Simulation summary

Li$_{3}$Ni$_{2}$AlO$_{6}$ in C2/m, no. 12, double counting: following, kelvin: 600; PBEsol+DMFT at 600 K, paramagnetic; paramagnet's largest lasting local moment along one axis by DMFT 1.0 μB; largest instantaneous local moment along one axis by DMFT 1.35 μB
Ba$_{2}$CuO$_{2}$Cl$_{2}$ in I4/mmm, no. 139, double counting: following, kelvin: 600; PBEsol+DMFT at 600 K, paramagnetic; paramagnet's largest lasting local moment along one axis by DMFT 0.8 μB; largest instantaneous local moment along one axis by DMFT 0.92 μB
alpha-CoI$_{2}$, double counting: fixed, kelvin: 600; PBEsol+DMFT at 600 K with a fixed double counting, paramagnetic; paramagnet's largest lasting local moment along one axis by DMFT 2.3 μB; largest instantaneous local moment along one axis by DMFT 2.41 μB
Cu$_{2}$ZnO$_{3}$ in I$\bar{4}$m2, no. 119, double counting: following, kelvin: 600; PBEsol+DMFT at 600 K, paramagnetic; paramagnet's largest lasting local moment along one axis by DMFT 0.8 μB; largest instantaneous local moment along one axis by DMFT 0.94 μB
K3CoF6 in I4/m, double counting: following, kelvin: 600; PBEsol+DMFT at 600 K, paramagnetic; paramagnet's largest lasting local moment along one axis by DMFT 3.8 μB; largest instantaneous local moment along one axis by DMFT 3.82 μB
cryolite-type Na$_{3}$CrF$_{6}$, double counting: following, kelvin: 600; PBEsol+DMFT at 600 K, paramagnetic; paramagnet's largest lasting local moment along one axis by DMFT 2.9 μB; largest instantaneous local moment along one axis by DMFT 3.02 μB
LiMnRuBr$_{6}$ in C2, no. 5; PBEsol+DMFT at 600 K, paramagnetic; paramagnet's largest lasting local moment along one axis by DMFT 4.8 μB
BeMnCl$_{4}$ in I$\bar{4}$, no. 82, double counting: following, kelvin: 600; PBEsol+DMFT at 600 K, paramagnetic; paramagnet's largest lasting local moment along one axis by DMFT 4.9 μB; largest instantaneous local moment along one axis by DMFT 4.88 μB
VBr$_{3}$ in C2/m, no. 12, double counting: following, kelvin: 600; PBEsol+DMFT at 600 K, paramagnetic; paramagnet's largest lasting local moment along one axis by DMFT 2.1 μB
MnNbO$_{3}$ in Im$\bar{3}$, no. 204, double counting: following, kelvin: 600; PBEsol+DMFT at 600 K, paramagnetic; paramagnet's largest lasting local moment along one axis by DMFT 4.9 μB; largest instantaneous local moment along one axis by DMFT 4.94 μB
Y$_{3}$CrO$_{6}$ in R3, no. 146, double counting: following, kelvin: 600; PBEsol+DMFT at 600 K, paramagnetic; paramagnet's largest lasting local moment along one axis by DMFT 2.9 μB; largest instantaneous local moment along one axis by DMFT 3.08 μB
BeCoSiO$_{4}$ in I$\bar{4}$, no. 82, double counting: following, kelvin: 600; PBEsol+DMFT at 600 K, paramagnetic; paramagnet's largest lasting local moment along one axis by DMFT 2.9 μB; largest instantaneous local moment along one axis by DMFT 2.91 μB
Li2TcI6 in R-3, double counting: following, kelvin: 1200; PBEsol+DMFT at 1200 K, paramagnetic; paramagnet's largest lasting local moment along one axis by DMFT 2.9 μB; largest instantaneous local moment along one axis by DMFT 3.14 μB
CuCrF$_{6}$ in R$\bar{3}$, no. 148, double counting: following, kelvin: 600; PBEsol+DMFT at 600 K, paramagnetic; paramagnet's largest lasting local moment along one axis by DMFT 2.9 μB; largest instantaneous local moment along one axis by DMFT 3.05 μB
NaNiO2 in Pmmn, double counting: following, kelvin: 600; PBEsol+DMFT at 600 K, paramagnetic; paramagnet's largest lasting local moment along one axis by DMFT 1.0 μB; largest instantaneous local moment along one axis by DMFT 1.33 μB
Rb2MnCl5 in P4/mmm, double counting: following, kelvin: 600; PBEsol+DMFT at 600 K, paramagnetic; paramagnet's largest lasting local moment along one axis by DMFT 4.1 μB; largest instantaneous local moment along one axis by DMFT 4.16 μB
NaFeS$_{2}$ in I$\bar{4}$2d, no. 122, double counting: fixed, kelvin: 600; PBEsol+DMFT at 600 K with a fixed double counting, paramagnetic; paramagnet's largest lasting local moment along one axis by DMFT 2.8 μB; largest instantaneous local moment along one axis by DMFT 3.01 μB
Li$_{2}$CoCl$_{4}$ in Cmmm, no. 65, j: 0.44, double counting: following, kelvin: 600; PBEsol+DMFT at 600 K with J = 0.44 eV, paramagnetic; paramagnet's largest lasting local moment along one axis by DMFT 2.9 μB; largest instantaneous local moment along one axis by DMFT 2.88 μB